Simulation summary

The Mo_i defect in α-GaN (charge +2, spin 1, about Cs symmetry, nucleus: Mo with 6 N at 2.08 to 2.43 Å and 5 Ga at 2.31 to 2.69 Å, part of the defect and with the most spin) was studied in DD-PBE0 on HSE06 geometries (remark: not checked against measurements), where its eQV_zz/h for ⁹⁵Mo equals 3.58 MHz.

Within PBEsol on HSE06 geometries, interstitial Mo in 4H-SiC (space group P63mc) (4H polytype, charge +3, spin 3/2, about C3v symmetry, nucleus: Mo with 6 C at 2.11 to 2.32 Å and 6 Si at 2.27 to 2.56 Å, part of the defect and with the most spin) (remark: not checked against measurements; the ground state is unsure) is found to have an eQV_zz/h for ⁹⁵Mo of -1.33 MHz.